{"compound": "LaBiO4", "space_group": "C2/c", "method": "DFT (r2SCAN)", "electron mass (at 3° from c) [m_e]": 0.37, "electron mass (along b) [m_e]": 0.52, "electron mass (at 3° from the normal to the bc plane) [m_e]": 0.55}
{"compound": "Li5HF4", "space_group": "R-3m", "method": "DFT (r2SCAN)", "electron mass (in the ab plane) [m_e]": 0.50}
{"compound": "Ag3Sc3ZrTe8", "space_group": "R-3m", "method": "r²SCAN+rVV10", "electron mass (in the ab plane) [m_e]": 0.72, "electron mass (along c) [m_e]": 0.60}
{"compound": "C9H14ClNO6", "space_group": "C2/c", "method": "r²SCAN+rVV10", "electron mass (along b) [m_e]": 4.2, "electron mass (at 16° from [10−1]) [m_e]": 5.0, "electron mass (at 9° from [101]) [m_e]": 9.7}
{"compound": "C9H21O4P", "space_group": "P63", "method": "r²SCAN+rVV10", "electron mass (along c) [m_e]": 2.4}
{"compound": "PuHICl", "space_group": "R3m", "method": "r²SCAN+rVV10", "electron mass (in the ab plane) [m_e]": 38}
{"compound": "ZrNb3O6", "space_group": "R-3", "method": "DFT (r2SCAN)", "electron mass (in the ab plane) [m_e]": 4.2, "electron mass (along c) [m_e]": 4.5}
{"compound": "KGa(SeO4)2", "space_group": "C2/m", "method": "DFT (r2SCAN)", "electron mass (along b) [m_e]": 0.40, "electron mass (along a) [m_e]": 0.65, "electron mass (normal to the ab plane) [m_e]": 0.84}
{"compound": "C18H18O2", "space_group": "P-1", "method": "r²SCAN+rVV10", "electron mass (along a) [m_e]": 2.3}
{"compound": "BaAgSb", "space_group": "P-6m2", "method": "r²SCAN+rVV10", "electron mass (in the ab plane) [m_e]": 0.43, "electron mass (along c) [m_e]": 2.3}
{"compound": "Fr3Sr2F7", "space_group": "I4/mmm", "method": "DFT (r2SCAN)", "electron mass (in the ab plane) [m_e]": 0.41, "electron mass (along c) [m_e]": 0.53}
{"compound": "RbKGeI4", "space_group": "I4mm", "method": "r²SCAN+rVV10", "electron mass (in the ab plane) [m_e]": 0.12, "electron mass (along c) [m_e]": 13}
{"compound": "C13H16N4O2", "space_group": "P2_12_12", "method": "r²SCAN+rVV10", "electron mass (along c) [m_e]": 2.9, "electron mass (along b) [m_e]": 3.5, "electron mass (along a) [m_e]": 44}
{"compound": "BaSrHgSb2", "space_group": "Cmc21", "method": "r²SCAN+rVV10", "electron mass (along b) [m_e]": 0.16, "electron mass (along c) [m_e]": 0.16, "electron mass (along a) [m_e]": 0.20}
{"compound": "C4H8CoO7", "space_group": "P-1", "method": "r²SCAN+U+rVV10", "electron mass (at 16° from the normal to the ab plane) [m_e]": 1.9, "electron mass (at 6° from a) [m_e]": 7.1}
{"compound": "Rb2PaUO6", "space_group": "P4/mmm", "method": "DFT (r2SCAN)", "electron mass (in the ab plane) [m_e]": 1.7}